Computed values

Compound; Space group; Case; Method; WF [eV]
hexagonal Al3ZnSc3Si2(10-10) slab; P-62m; 11.6 Å film; hybrid DFT (HSE06); 3.3
monoclinic GaNi8Pt2(110) slab; C2/m; 3.5 Å film; DFT (r2SCAN); 4.8
tetragonal FeCd4OSe4(100) slab; I-4; 18.1 Å film; v2-sregTM; 5.1
RbCrSe2; R-3m; (11-20) surface, 3.8 Å film; DFT-PBEsol; 3.3
AgCu4; C2/m; (001) surface, 4.1 Å film; rev-vdW-DF2; 4.6
orthorhombic ZnCu2Y(100) slab; Pnma; 6.8 Å film; DFT-PBEsol; 4.3
pilsenite (Bi4Te3); R-3m; (11-20) surface, 4.5 Å film; DFT (LDA); 4.2
Fr2WOCl5; I4mm; (100) surface, 10.7 Å film; r2SCAN+rVV10; 4.5